gallium antimonide (GaSb) (space group I4̄m2), (100) face, 13.6 Å slab by DFT (r2SCAN) => density of states N(E) averaged over approximately EF ± 0.2 eV 0.422 states/eV per atom
Ti₃Ru₃Ni₂Al₂(010) surface (space group Amm2), 8.3 Å slab by vdW-DF2 => density of states N(E) averaged over approximately EF ± 0.2 eV 0.732 states/eV per atom
ScCoC2 (space group P4/nmm), (100) surface, 11.6 Å film by hybrid DFT (HSE06) => density of states N(E) averaged over approximately EF ± 0.2 eV 0.123 states/eV per atom
Bi₃SbTe₂(010) surface (space group C2/c), 20.9 Å slab by BEEF-vdW => density of states N(E) averaged over approximately EF ± 0.2 eV 0.544 states/eV per atom
HgCd2 (space group I4/mmm), (001) surface, 8.7 Å film by DFT (LDA) (remark: doubtful) => density of states N(E) averaged over approximately EF ± 0.2 eV 0.320 states/eV per atom
DyNi₂P₂ (space group I4/mmm) by MS0 => density of states N(E) averaged over approximately EF ± 0.2 eV 0.645 states/eV per atom, spin polarisation near the Fermi level -49.01 %, maximum spin magnetic moment on a single atom 4.564 Bohr magnetons
W2Rh3Zn (space group P4/mmm), (110) surface, 7.8 Å film by DFT-PBEsol => density of states N(E) averaged over approximately EF ± 0.2 eV 0.884 states/eV per atom
Mn3Fe, (0001) film, about 12 Å thick ({0001} on the underlying hexagonal axes), with Co for the outermost Fe by HISS => density of states N(E) averaged over approximately EF ± 0.2 eV 0.671 states/eV per atom
LaZnAl(110) surface (space group Pnma), 7.9 Å slab by r²SCAN+SOC => density of states N(E) averaged over approximately EF ± 0.2 eV 0.688 states/eV per atom
Au₃In₅Sb(010) surface (space group Imm2), 20.9 Å slab by DFT (r2SCAN) => density of states N(E) averaged over approximately EF ± 0.2 eV 0.369 states/eV per atom
Mg3WRh4 (space group I4/mmm) by WC => density of states N(E) averaged over approximately EF ± 0.2 eV 0.323 states/eV per atom
HfCuGe₂(100) surface (space group P4/nmm), 9.4 Å slab by HISS+SOC => density of states N(E) averaged over approximately EF ± 0.2 eV 0.351 states/eV per atom
Sc₄Pt₃Ga(112̄0) surface (space group R3̄m), 11.6 Å slab by r²SCAN+SOC => density of states N(E) averaged over approximately EF ± 0.2 eV 0.561 states/eV per atom
IrAu₈(110) surface (space group I4/mmm), 18.2 Å slab by BEEF-vdW => density of states N(E) averaged over approximately EF ± 0.2 eV 0.545 states/eV per atom
YZnGa3 (space group I4mm), (100) surface, 6.2 Å film by hybrid DFT (HSE06) (remark: doubtful) => density of states N(E) averaged over approximately EF ± 0.2 eV 0.475 states/eV per atom
Ca6AuSb2, (10-10) film, about 14 Å thick (on the ordered crystal's own axes), with Sr for the outermost Ca by DFT-PBEsol => density of states N(E) averaged over approximately EF ± 0.2 eV 0.459 states/eV per atom
Sr6RhGa2 (space group P-62m) by BEEF-vdW => density of states N(E) averaged over approximately EF ± 0.2 eV 0.648 states/eV per atom
Pd₄Au₄Bi, (100) film, thickness t ≈ 9 Å (ordered-cell indices), Cd substitution at the outermost Au sites by DFT (LDA) => density of states N(E) averaged over approximately EF ± 0.2 eV 0.560 states/eV per atom
TaPtS2Se2 (space group Cm), sheet, 1 layer by DFT (r2SCAN) => density of states N(E) averaged over approximately EF ± 0.2 eV 0.648 states/eV per atom
Zr₃InC (space group C2/m) by DFT-PBEsol => density of states N(E) averaged over approximately EF ± 0.2 eV 0.472 states/eV per atom, polycrystalline shear modulus in the Voigt-Reuss-Hill approximation 64.34 GPa, E_Hill 164.4 GPa, Poisson's ratio from the Hill-averaged bulk and shear moduli 0.278, polycrystalline longitudinal elastic wave velocity vl 5.418 km s⁻¹, transverse sound velocity vt of the polycrystalline aggregate 3.006 km s⁻¹
VPt₂S₄Te₂ (space group C2/m), sheet, layer count 2 by HISS => density of states N(E) averaged over approximately EF ± 0.2 eV 0.055 states/eV per atom, maximum spin magnetic moment on a single atom 1.827 Bohr magnetons
MnNi₅(010) surface (space group Cmmm), 20.9 Å slab by DFT (LDA) => density of states N(E) averaged over approximately EF ± 0.2 eV 1.484 states/eV per atom, spin polarisation near the Fermi level -7.74 %, maximum spin magnetic moment on a single atom 2.804 Bohr magnetons
Hf₃RhPd₂Al₃ (space group P6̄2m) by DFT (r2SCAN) => density of states N(E) averaged over approximately EF ± 0.2 eV 0.511 states/eV per atom
FeCo4Ga5 (space group P4/mmm), (110) surface, 8.0 Å film by DFT-PBEsol => density of states N(E) averaged over approximately EF ± 0.2 eV 0.693 states/eV per atom, spin polarisation near the Fermi level -12.19 %, maximum spin magnetic moment on a single atom 2.313 Bohr magnetons
Sr₂Au₃Ag(010) surface (space group Cm), 9.4 Å slab by hybrid DFT (HSE06) => density of states N(E) averaged over approximately EF ± 0.2 eV 0.340 states/eV per atom
Pt5PdCu6 (space group P2/m), (001) surface, 19.5 Å film by r²SCAN+D3(BJ)-ATM => density of states N(E) averaged over approximately EF ± 0.2 eV 0.834 states/eV per atom
Sc₅PSe₄(100) surface (space group I4/m), 8.5 Å slab by HSE03 => density of states N(E) averaged over approximately EF ± 0.2 eV 0.422 states/eV per atom
ZrNiCuSi2 (space group I-4m2), (100) surface, 3.7 Å film by r²SCAN+rVV10 => density of states N(E) averaged over approximately EF ± 0.2 eV 0.478 states/eV per atom
Fr₂WBr₆(111) surface (space group Fm3̄m), 18.5 Å slab by DFT (r2SCAN) => density of states N(E) averaged over approximately EF ± 0.2 eV 1.489 states/eV per atom
V₃B₄(010) surface (space group Immm), 4.5 Å slab by hybrid DFT (HSE06) => density of states N(E) averaged over approximately EF ± 0.2 eV 0.367 states/eV per atom
gadolinium cuprate (Gd₂CuO₄) (space group I4/mmm), (100) face, 7.7 Å slab by DFT-PBEsol => density of states N(E) averaged over approximately EF ± 0.2 eV 0.409 states/eV per atom, spin polarisation near the Fermi level 17.02 %, maximum spin magnetic moment on a single atom 6.760 Bohr magnetons
Ni₃Cu(100) surface (space group Imm2), 7.4 Å slab by DFT-PBEsol => density of states N(E) averaged over approximately EF ± 0.2 eV 1.385 states/eV per atom, spin polarisation near the Fermi level -78.37 %, maximum spin magnetic moment on a single atom 0.707 Bohr magnetons